First-principles data

Ru at the Σ11 STGB (boundary plane (113), tilt axis [1-10]) in fcc Ir, substituted for Ir, areal solute concentration 8.16 atoms/nm² by r2SCAN (remark: the solute's site lies off the boundary plane) → minimum Ru-Ir internuclear distance 2.65 angstrom, shortest Ru-Ru contact 2.72 angstrom, net Bader charge of the Ru solute atom 0.32 e, expansion normal to the boundary relative to the clean boundary -0.03 angstrom